First-principles data

Ag1 B1 O2 (C2/c) by rev-vdW-DF2 => calculated lowest direct bandgap 1.768 eV